Relaxed structures from a DFT study of the reaction Al-O-H* + SiCl4 → Al-O-SiCl3* + HCl (next cycle's ligand exchange; following O-H* + AlMe3 → O-AlMe2* + CH4 and then O-AlMe2* + H2O → O-AlMe(OH)* + CH4 and then O-AlMe(OH)* + H2O → O-Al(OH)2* + CH4; the grafted Al is bonded to one O and one OH of the surface) on α-cristobalite SiO2(101) with 4.9 single silanols per nm²

They can include metastable forms, forms that only their symmetry keeps from distorting, and reference structures, such as a clean host or a free molecule. Many lattices were held, and may come from another functional. Learned potentials proposed many of the starting structures, and made any amorphous part.

A slab (1 Al, 4 Cl, 17 H, 66 O and 33 Si atoms), relaxed in r2SCAN+rVV10 with the first 40 atoms held:
121
Lattice="12.8567 0 0 -2.0524 12.6918 0 0 0 25" pbc="T T F"
H 7.08 2.814 6
H 3.353 5.987 6
H -0.375 9.16 6
H 8.755 12.333 6
H 1.73 0.184 6.474
H 10.859 3.357 6.474
H 7.132 6.53 6.474
H 3.405 9.703 6.474
O 5.86 1.102 7.332
O 2.133 4.275 7.332
O 11.262 7.448 7.332
O 7.535 10.621 7.332
Si 6.589 2.542 7.355
Si 2.862 5.715 7.355
Si -0.866 8.888 7.355
Si 8.264 12.061 7.355
Si 2.254 0.294 7.843
O 9.266 0.518 7.774
Si 11.383 3.467 7.843
O 5.539 3.691 7.774
Si 7.656 6.64 7.843
O 1.812 6.864 7.774
Si 3.929 9.813 7.843
O 10.942 10.037 7.774
O 0 2.816 7.898
O 9.129 5.989 7.898
O 5.402 9.162 7.898
O 1.675 12.335 7.898
Si 5.232 0.017 8.345
O 2.383 1.84 8.29
Si 1.505 3.19 8.345
O 11.512 5.013 8.29
Si 10.634 6.363 8.345
O 7.785 8.186 8.29
Si 6.907 9.536 8.345
O 4.058 11.358 8.29
O 7.806 2.577 8.414
O 4.078 5.75 8.414
O 0.351 8.923 8.414
O 9.48 12.096 8.414
Si 1.646 8.062 8.846
Si 9.109 1.72 8.851
O 10.408 2.677 8.867
Si 5.377 4.895 8.858
O 6.682 5.848 8.866
O 2.954 9.016 8.869
Si 10.783 11.238 8.851
O -0.774 12.197 8.865
O 5.25 0.687 9.814
O 1.549 3.829 9.826
O 10.642 7.016 9.821
O 6.926 10.143 9.844
O 1.403 7.441 10.315
O 10.603 10.65 10.342
O 8.944 1.129 10.351
O 5.179 4.356 10.369
Si 4.559 0.409 11.242
O 0.089 2.173 11.233
O 1.771 11.665 11.168
Si 0.889 3.582 11.274
O 9.211 5.362 11.258
Si 9.995 6.78 11.278
O 5.492 8.481 11.314
Si 6.3 9.879 11.304
O 3.552 1.595 11.641
O -0.128 4.791 11.607
O 8.984 7.986 11.642
O 5.273 11.098 11.638
Si 1.925 7.652 11.829
Si 9.449 1.369 11.874
Si 5.662 4.537 11.908
Si -1.733 10.868 11.863
O 3.386 6.993 12.009
O 7.143 3.927 12.102
O -0.269 10.233 12.084
O 10.908 0.756 12.16
O 9.523 2.933 12.235
O 2.106 9.219 12.153
O -1.605 12.44 12.21
O 5.76 0.433 12.348
Si 1.287 10.608 12.319
Si 12.47 1.116 12.371
O 2.036 3.58 12.415
Si 8.683 4.309 12.376
O 5.763 6.087 12.364
O 11.174 6.782 12.382
Si 4.883 7.444 12.415
O 7.454 9.934 12.432
Si 5.051 12.316 12.654
O 8.386 0.566 12.82
Si 3.353 2.718 12.807
O 4.641 3.702 12.845
Si -0.374 5.914 12.75
O 0.897 6.915 12.838
Si 8.814 9.115 12.802
O 10.065 10.133 12.833
O 1.642 11.247 13.73
O -0.132 1.77 13.842
O 8.863 4.942 13.862
O 5.018 8.115 13.882
H 0.78 1.723 14.171
O 3.016 2.052 14.236
H 9.77 5.104 14.159
O -0.729 5.202 14.17
O 4.648 11.644 14.15
H -0.352 4.331 14.341
O 8.713 8.475 14.281
H 8.076 7.769 14.426
H 4.31 8.575 14.366
H 5.22 10.944 14.505
H 3.602 1.416 14.712
Al 2.886 11.417 14.894
Cl 6.768 2.635 15.099
Cl 10.01 1.988 15.544
O 3.443 9.932 15.598
O 4.558 0.206 15.684
H 5.143 0.621 16.32
H 2.954 9.44 16.258
Si 8.235 2.309 16.444
Cl 7.73 0.645 17.508
Cl 8.379 3.885 17.696

A slab (1 Al, 3 Cl, 16 H, 66 O and 33 Si atoms), relaxed in r2SCAN+rVV10 with the first 40 atoms held:
119
Lattice="12.8567 0 0 -2.0524 12.6918 0 0 0 25" pbc="T T F"
H 7.08 2.814 6
H 3.353 5.987 6
H -0.375 9.16 6
H 8.755 12.333 6
H 1.73 0.184 6.474
H 10.859 3.357 6.474
H 7.132 6.53 6.474
H 3.405 9.703 6.474
O 5.86 1.102 7.332
O 2.133 4.275 7.332
O 11.262 7.448 7.332
O 7.535 10.621 7.332
Si 6.589 2.542 7.355
Si 2.862 5.715 7.355
Si -0.866 8.888 7.355
Si 8.264 12.061 7.355
Si 2.254 0.294 7.843
O 9.266 0.518 7.774
Si 11.383 3.467 7.843
O 5.539 3.691 7.774
Si 7.656 6.64 7.843
O 1.812 6.864 7.774
Si 3.929 9.813 7.843
O 10.942 10.037 7.774
O 0 2.816 7.898
O 9.129 5.989 7.898
O 5.402 9.162 7.898
O 1.675 12.335 7.898
Si 5.232 0.017 8.345
O 2.383 1.84 8.29
Si 1.505 3.19 8.345
O 11.512 5.013 8.29
Si 10.634 6.363 8.345
O 7.785 8.186 8.29
Si 6.907 9.536 8.345
O 4.058 11.358 8.29
O 7.806 2.577 8.414
O 4.078 5.75 8.414
O 0.351 8.923 8.414
O 9.48 12.096 8.414
Si 1.646 8.063 8.846
Si 9.107 1.72 8.856
O 10.409 2.674 8.868
Si 5.378 4.897 8.859
O 6.683 5.848 8.865
O 2.954 9.016 8.868
Si 10.784 11.237 8.855
O -0.775 12.198 8.864
O 5.229 0.665 9.825
O 1.531 3.836 9.82
O 10.65 7.008 9.822
O 6.951 10.16 9.833
O 1.402 7.447 10.314
O 8.922 1.153 10.366
O 5.185 4.377 10.38
O 10.621 10.653 10.351
O 0.07 2.163 11.22
O 9.2 5.333 11.229
O 5.47 8.498 11.235
O 1.725 11.693 11.245
Si 4.539 0.424 11.262
Si 0.849 3.584 11.256
Si 9.979 6.757 11.262
Si 6.299 9.887 11.275
O 3.559 1.642 11.64
O -0.188 4.78 11.578
O 8.956 7.958 11.605
O 5.267 11.103 11.592
Si 1.904 7.661 11.835
Si 9.406 1.367 11.901
Si 5.638 4.567 11.927
Si 11.094 10.869 11.89
O 3.376 7.017 12.009
O 10.874 0.771 12.167
O 7.114 3.96 12.154
O 2.062 9.226 12.17
O -0.299 10.256 12.17
O -1.657 12.441 12.244
O 9.47 2.925 12.302
O 5.749 0.429 12.36
Si 12.436 1.131 12.379
O 1.996 3.615 12.391
Si 8.664 4.324 12.386
O 5.741 6.121 12.389
O 11.137 6.77 12.389
Si 4.878 7.487 12.357
O 7.428 9.91 12.425
Si 1.263 10.618 12.392
Si -0.404 5.897 12.734
Si 5.023 12.278 12.651
O 8.35 0.541 12.84
Si 3.315 2.765 12.798
O 0.871 6.888 12.811
Si 8.78 9.069 12.781
O 10.014 10.111 12.821
O 4.595 3.759 12.856
O 4.992 8.354 13.738
O -0.165 1.818 13.833
O 8.885 5.036 13.836
O 1.651 11.217 13.816
O 4.601 11.483 14.091
H 0.745 1.769 14.167
O 2.955 2.104 14.22
H 9.794 5.041 14.171
O -0.745 5.175 14.153
H 8.56 7.401 14.246
O 8.624 8.363 14.224
H 4.978 10.587 14.189
H -0.358 4.307 14.318
H 4.969 7.919 14.601
H 3.622 1.546 14.699
Al 2.884 11.604 14.935
O 4.761 0.552 15.425
Cl 1.848 7.788 15.719
H 5.189 0.921 16.198
O 3.193 10.432 16.154
Si 3.021 9.017 16.83
Cl 4.86 8.109 16.981
Cl 2.258 9.166 18.699

A slab (1 Al, 3 Cl, 16 H, 66 O and 33 Si atoms), relaxed in r2SCAN+rVV10 with the first 40 atoms held:
119
Lattice="12.8567 0 0 -2.0524 12.6918 0 0 0 25" pbc="T T F"
H 7.08 2.814 6
H 3.353 5.987 6
H -0.375 9.16 6
H 8.755 12.333 6
H 1.73 0.184 6.474
H 10.859 3.357 6.474
H 7.132 6.53 6.474
H 3.405 9.703 6.474
O 5.86 1.102 7.332
O 2.133 4.275 7.332
O 11.262 7.448 7.332
O 7.535 10.621 7.332
Si 6.589 2.542 7.355
Si 2.862 5.715 7.355
Si -0.866 8.888 7.355
Si 8.264 12.061 7.355
Si 2.254 0.294 7.843
O 9.266 0.518 7.774
Si 11.383 3.467 7.843
O 5.539 3.691 7.774
Si 7.656 6.64 7.843
O 1.812 6.864 7.774
Si 3.929 9.813 7.843
O 10.942 10.037 7.774
O 0 2.816 7.898
O 9.129 5.989 7.898
O 5.402 9.162 7.898
O 1.675 12.335 7.898
Si 5.232 0.017 8.345
O 2.383 1.84 8.29
Si 1.505 3.19 8.345
O 11.512 5.013 8.29
Si 10.634 6.363 8.345
O 7.785 8.186 8.29
Si 6.907 9.536 8.345
O 4.058 11.358 8.29
O 7.806 2.577 8.414
O 4.078 5.75 8.414
O 0.351 8.923 8.414
O 9.48 12.096 8.414
Si 1.648 8.062 8.85
Si 9.108 1.721 8.852
O 10.409 2.676 8.867
Si 5.378 4.893 8.855
O 6.68 5.85 8.864
O 2.953 9.019 8.867
Si 10.784 11.237 8.858
O -0.775 12.198 8.864
O 5.221 0.674 9.82
O 1.522 3.851 9.811
O 10.658 7.014 9.819
O 6.914 10.177 9.831
O 1.433 7.446 10.325
O 8.932 1.152 10.361
O 5.194 4.317 10.353
O 10.624 10.656 10.358
O 0.072 2.194 11.233
O 9.17 5.377 11.228
Si 4.521 0.457 11.256
Si 0.844 3.621 11.25
Si 9.973 6.786 11.256
O 5.448 8.535 11.263
Si 6.258 9.931 11.281
O 1.703 11.728 11.254
O 3.54 1.678 11.622
O -0.192 4.821 11.566
O 8.964 8.006 11.576
O 5.247 11.156 11.631
Si 9.423 1.399 11.887
Si 5.657 4.544 11.891
Si 1.917 7.684 11.852
Si 11.092 10.883 11.899
O 3.385 7.054 12.083
O 10.881 0.789 12.177
O 7.13 3.933 12.153
O 2.058 9.256 12.157
O -0.302 10.277 12.199
O -1.662 12.457 12.24
O 9.514 2.963 12.256
O 5.785 6.114 12.25
O 5.726 0.477 12.357
Si 12.443 1.153 12.386
O 2.001 3.676 12.373
Si 8.671 4.338 12.375
O 11.122 6.798 12.394
Si 4.913 7.467 12.373
O 7.414 9.967 12.411
Si 1.264 10.645 12.399
Si -0.409 5.93 12.731
Si 8.751 9.107 12.749
Si 5.014 12.356 12.668
O 8.351 0.609 12.835
Si 3.305 2.805 12.782
O 4.603 3.776 12.844
O 0.862 6.926 12.822
O 10.01 10.117 12.833
O -0.148 1.832 13.84
O 8.914 5.026 13.834
O 5.05 8.133 13.847
O 1.674 11.236 13.821
O -0.762 5.193 14.141
H 0.773 1.81 14.152
O 2.91 2.15 14.197
H 9.826 4.989 14.16
O 8.434 8.371 14.163
O 4.599 11.693 14.162
H -0.351 4.338 14.314
H 8.759 7.471 14.284
H 5.928 8.149 14.251
H 5.236 11.114 14.632
H 3.558 1.585 14.702
Al 2.861 11.688 14.96
O 4.617 0.617 15.466
O 3.217 10.562 16.211
H 5.003 0.997 16.254
Cl 6.134 9.977 16.341
Cl 3.803 7.755 17.112
Si 4.215 9.73 17.1
Cl 4.264 10.406 19.011

A slab (1 Al, 3 Cl, 16 H, 66 O and 33 Si atoms), relaxed in r2SCAN+rVV10 with the first 40 atoms held:
119
Lattice="12.8567 0 0 -2.0524 12.6918 0 0 0 25" pbc="T T F"
H 7.08 2.814 6
H 3.353 5.987 6
H -0.375 9.16 6
H 8.755 12.333 6
H 1.73 0.184 6.474
H 10.859 3.357 6.474
H 7.132 6.53 6.474
H 3.405 9.703 6.474
O 5.86 1.102 7.332
O 2.133 4.275 7.332
O 11.262 7.448 7.332
O 7.535 10.621 7.332
Si 6.589 2.542 7.355
Si 2.862 5.715 7.355
Si -0.866 8.888 7.355
Si 8.264 12.061 7.355
Si 2.254 0.294 7.843
O 9.266 0.518 7.774
Si 11.383 3.467 7.843
O 5.539 3.691 7.774
Si 7.656 6.64 7.843
O 1.812 6.864 7.774
Si 3.929 9.813 7.843
O 10.942 10.037 7.774
O 0 2.816 7.898
O 9.129 5.989 7.898
O 5.402 9.162 7.898
O 1.675 12.335 7.898
Si 5.232 0.017 8.345
O 2.383 1.84 8.29
Si 1.505 3.19 8.345
O 11.512 5.013 8.29
Si 10.634 6.363 8.345
O 7.785 8.186 8.29
Si 6.907 9.536 8.345
O 4.058 11.358 8.29
O 7.806 2.577 8.414
O 4.078 5.75 8.414
O 0.351 8.923 8.414
O 9.48 12.096 8.414
Si 1.644 8.062 8.846
Si 9.108 1.721 8.853
O 10.409 2.675 8.867
Si 5.377 4.893 8.855
O 6.68 5.849 8.866
O 2.954 9.014 8.869
Si 10.786 11.238 8.856
O -0.774 12.2 8.863
O 5.232 0.67 9.823
O 1.539 3.852 9.81
O 10.647 7.009 9.823
O 6.93 10.156 9.84
O 1.388 7.446 10.313
O 8.933 1.15 10.362
O 5.183 4.325 10.356
O 10.641 10.659 10.356
O 0.091 2.175 11.207
Si 0.864 3.599 11.246
O 1.766 11.675 11.246
Si 4.553 0.419 11.263
O 9.199 5.357 11.252
Si 9.993 6.772 11.276
O 5.485 8.502 11.28
Si 6.305 9.895 11.302
O 3.551 1.616 11.65
O -0.175 4.79 11.573
O 8.984 7.982 11.628
O 5.283 11.114 11.649
Si 1.917 7.64 11.827
Si 9.441 1.382 11.885
Si 5.657 4.518 11.894
Si -1.727 10.887 11.89
O 3.385 6.975 11.96
O 10.905 0.771 12.15
O 7.135 3.908 12.116
O 2.085 9.202 12.173
O -0.267 10.267 12.176
O -1.615 12.461 12.235
O 9.522 2.942 12.272
O 5.767 6.079 12.309
Si 4.886 7.433 12.341
O 5.764 0.444 12.359
Si 12.463 1.142 12.366
O 2.021 3.634 12.369
Si 8.671 4.315 12.38
O 11.163 6.779 12.39
O 7.454 9.924 12.433
Si 1.303 10.603 12.393
Si -0.387 5.896 12.741
Si 5.051 12.322 12.672
O 8.385 0.578 12.838
Si 3.318 2.761 12.791
O 4.621 3.726 12.846
O 0.898 6.879 12.828
Si 8.816 9.104 12.795
O 10.047 10.147 12.83
O -0.145 1.84 13.817
O 4.984 8.186 13.776
O 1.709 11.199 13.816
O 8.84 4.989 13.851
H 0.769 1.804 14.148
O -0.729 5.156 14.15
O 2.922 2.127 14.216
H 9.746 5.061 14.186
O 4.637 11.657 14.171
H -0.393 4.259 14.272
H 8.364 7.539 14.322
O 8.715 8.433 14.261
H 4.678 7.731 14.57
H 5.259 11.033 14.597
H 3.567 1.555 14.713
Al 2.894 11.654 14.954
O 4.647 0.58 15.465
H 5.071 0.977 16.226
O 3.236 10.521 16.209
Cl 6.139 9.885 16.417
Cl 3.767 7.62 16.774
Si 4.199 9.601 17.046
Cl 4.114 9.982 19.029

A slab (1 Al, 3 Cl, 16 H, 66 O and 33 Si atoms), relaxed in r2SCAN+rVV10 with the first 40 atoms held:
119
Lattice="12.8567 0 0 -2.0524 12.6918 0 0 0 25" pbc="T T F"
H 7.08 2.814 6
H 3.353 5.987 6
H -0.375 9.16 6
H 8.755 12.333 6
H 1.73 0.184 6.474
H 10.859 3.357 6.474
H 7.132 6.53 6.474
H 3.405 9.703 6.474
O 5.86 1.102 7.332
O 2.133 4.275 7.332
O 11.262 7.448 7.332
O 7.535 10.621 7.332
Si 6.589 2.542 7.355
Si 2.862 5.715 7.355
Si -0.866 8.888 7.355
Si 8.264 12.061 7.355
Si 2.254 0.294 7.843
O 9.266 0.518 7.774
Si 11.383 3.467 7.843
O 5.539 3.691 7.774
Si 7.656 6.64 7.843
O 1.812 6.864 7.774
Si 3.929 9.813 7.843
O 10.942 10.037 7.774
O 0 2.816 7.898
O 9.129 5.989 7.898
O 5.402 9.162 7.898
O 1.675 12.335 7.898
Si 5.232 0.017 8.345
O 2.383 1.84 8.29
Si 1.505 3.19 8.345
O 11.512 5.013 8.29
Si 10.634 6.363 8.345
O 7.785 8.186 8.29
Si 6.907 9.536 8.345
O 4.058 11.358 8.29
O 7.806 2.577 8.414
O 4.078 5.75 8.414
O 0.351 8.923 8.414
O 9.48 12.096 8.414
Si 1.645 8.062 8.846
Si 9.108 1.721 8.853
O 10.408 2.676 8.868
Si 5.377 4.893 8.855
O 6.68 5.849 8.867
O 2.954 9.015 8.869
Si 10.786 11.237 8.855
O -0.775 12.2 8.864
O 5.235 0.674 9.821
O 1.537 3.852 9.811
O 10.641 7.009 9.824
O 6.93 10.157 9.839
O 1.394 7.446 10.314
O 8.936 1.145 10.36
O 5.182 4.324 10.355
O 10.641 10.652 10.353
O 0.086 2.186 11.216
O 1.767 11.68 11.241
Si 4.555 0.424 11.261
Si 0.865 3.606 11.25
O 9.202 5.363 11.268
Si 9.994 6.779 11.281
O 5.493 8.503 11.288
Si 6.307 9.899 11.302
O 3.554 1.62 11.649
O -0.167 4.802 11.58
O 8.986 7.991 11.635
O 5.282 11.115 11.647
Si 1.927 7.646 11.826
Si 9.446 1.379 11.883
Si 5.662 4.515 11.892
Si -1.721 10.888 11.883
O 3.393 6.979 11.966
O 10.908 0.766 12.15
O 7.138 3.901 12.108
O 2.098 9.21 12.166
O -0.26 10.265 12.169
O -1.606 12.464 12.215
O 9.527 2.94 12.263
O 5.775 6.076 12.305
Si 4.895 7.43 12.344
O 5.765 0.448 12.358
Si 12.466 1.14 12.366
O 2.024 3.638 12.372
Si 8.673 4.309 12.385
O 11.17 6.793 12.389
O 7.458 9.936 12.431
Si 1.308 10.606 12.387
Si -0.381 5.912 12.744
Si 5.052 12.325 12.67
O 8.387 0.578 12.837
Si 3.321 2.764 12.791
O 4.625 3.727 12.847
O 0.906 6.892 12.831
Si 8.821 9.118 12.797
O 10.056 10.154 12.831
O -0.14 1.815 13.826
O 5.002 8.174 13.785
O 1.71 11.202 13.811
O 8.824 4.961 13.865
H 0.776 1.784 14.151
O 2.926 2.128 14.216
H 9.726 5.07 14.199
O -0.726 5.184 14.157
O 4.637 11.659 14.169
H -0.357 4.305 14.31
O 8.724 8.463 14.27
H 8.246 7.634 14.362
H 4.675 7.724 14.573
H 5.261 11.038 14.597
H 3.572 1.556 14.713
Al 2.893 11.654 14.95
O 4.647 0.578 15.468
H 5.069 0.972 16.231
O 3.23 10.513 16.199
Cl 6.135 9.896 16.426
Cl 3.772 7.622 16.793
Si 4.193 9.607 17.049
Cl 4.098 10.01 19.027

A slab (1 Al, 3 Cl, 16 H, 66 O and 33 Si atoms), relaxed in r2SCAN+rVV10 with the first 40 atoms held:
119
Lattice="12.8567 0 0 -2.0524 12.6918 0 0 0 25" pbc="T T F"
H 7.08 2.814 6
H 3.353 5.987 6
H -0.375 9.16 6
H 8.755 12.333 6
H 1.73 0.184 6.474
H 10.859 3.357 6.474
H 7.132 6.53 6.474
H 3.405 9.703 6.474
O 5.86 1.102 7.332
O 2.133 4.275 7.332
O 11.262 7.448 7.332
O 7.535 10.621 7.332
Si 6.589 2.542 7.355
Si 2.862 5.715 7.355
Si -0.866 8.888 7.355
Si 8.264 12.061 7.355
Si 2.254 0.294 7.843
O 9.266 0.518 7.774
Si 11.383 3.467 7.843
O 5.539 3.691 7.774
Si 7.656 6.64 7.843
O 1.812 6.864 7.774
Si 3.929 9.813 7.843
O 10.942 10.037 7.774
O 0 2.816 7.898
O 9.129 5.989 7.898
O 5.402 9.162 7.898
O 1.675 12.335 7.898
Si 5.232 0.017 8.345
O 2.383 1.84 8.29
Si 1.505 3.19 8.345
O 11.512 5.013 8.29
Si 10.634 6.363 8.345
O 7.785 8.186 8.29
Si 6.907 9.536 8.345
O 4.058 11.358 8.29
O 7.806 2.577 8.414
O 4.078 5.75 8.414
O 0.351 8.923 8.414
O 9.48 12.096 8.414
Si 1.644 8.062 8.846
Si 9.108 1.721 8.853
O 10.409 2.676 8.867
Si 5.376 4.893 8.855
O 6.68 5.848 8.866
O 2.953 9.014 8.868
Si 10.786 11.238 8.856
O -0.774 12.2 8.863
O 5.233 0.668 9.824
O 1.537 3.855 9.808
O 10.643 7.008 9.824
O 6.928 10.159 9.839
O 1.391 7.446 10.313
O 8.936 1.15 10.362
O 5.181 4.321 10.354
O 10.644 10.658 10.357
O 0.089 2.179 11.206
Si 0.861 3.604 11.244
Si 4.554 0.423 11.265
O 9.197 5.361 11.26
Si 9.992 6.775 11.279
O 5.486 8.503 11.278
Si 6.303 9.898 11.3
O 1.765 11.679 11.255
O 3.554 1.622 11.648
O -0.177 4.795 11.571
O 8.985 7.987 11.632
O 5.279 11.114 11.651
Si 1.92 7.641 11.827
Si 9.443 1.382 11.886
Si 5.658 4.516 11.89
Si -1.724 10.89 11.89
O 3.387 6.977 11.965
O 7.134 3.901 12.11
O 10.907 0.772 12.152
O 2.088 9.204 12.173
O -0.265 10.269 12.183
O -1.612 12.465 12.23
O 9.523 2.943 12.271
O 5.773 6.078 12.297
Si 4.89 7.431 12.337
O 5.764 0.447 12.362
Si 12.466 1.145 12.366
O 2.02 3.642 12.366
Si 8.668 4.313 12.383
O 11.164 6.783 12.392
O 7.453 9.93 12.429
Si 1.305 10.604 12.399
Si -0.386 5.899 12.742
Si 5.051 12.324 12.674
O 8.386 0.577 12.839
Si 3.316 2.767 12.788
O 4.62 3.731 12.846
O 0.9 6.882 12.829
Si 8.816 9.113 12.794
O 10.049 10.152 12.831
O -0.141 1.839 13.818
O 4.999 8.179 13.775
O 1.713 11.191 13.825
O 8.823 4.979 13.859
H 0.776 1.81 14.144
O 2.914 2.132 14.211
H 9.725 5.076 14.195
O -0.723 5.16 14.151
O 4.637 11.661 14.175
H -0.387 4.264 14.278
H 8.277 7.595 14.336
O 8.711 8.452 14.264
H 4.663 7.736 14.565
H 5.256 11.033 14.599
H 3.562 1.563 14.709
Al 2.893 11.672 14.957
O 4.646 0.602 15.451
H 5.07 1.006 16.209
O 3.229 10.57 16.24
Cl 6.109 9.84 16.419
Cl 3.663 7.643 16.731
Si 4.164 9.6 17.05
Cl 4.101 9.936 19.042
